Crystal, Symmetry, System, Functional, Remark, Result
Rh2Si, Pnma, "Rh vacancy, site of multiplicity 4 and symmetry .m., lowest such form found", PBEsol + dilute-defect thermodynamics, the same calculation in r2SCAN missed its lab check on diffusion in compounds, effective (Arrhenius) formation energy at 300 °C (stoichiometric crystal) 1.57 eV; effective (Arrhenius) formation energy at 300 °C (0.2 at.% excess Rh) 2.09 eV; effective (Arrhenius) formation energy at 300 °C (0.2 at.% excess Si) 0.70 eV
the reaction CHCHCHCCH* → CHCCHCHC* + H* on Ru(10-11), -, -, r²SCAN+rVV10//rev-vdW-DF2, not checked against measurements, reaction energy (each species adsorbed separately) -0.46 eV